alpha-quartz SiO$_{2}$, scandium dopant on a silicon site, charge +1, spin 1, about C1 symmetry, nucleus: O with 2 Si at 1.61 Å, 2.57 Å from the atom with the most spin by r2SCAN on HSE06 geometries (remark: a lower, rearranged state exists; in a test radical the isotropic part was over 25% off the all-electron value) → isotropic ¹⁷O hyperfine coupling a -10.8 MHz, axial ¹⁷O hyperfine coupling b (A∥ = a + 2b) -3.20 MHz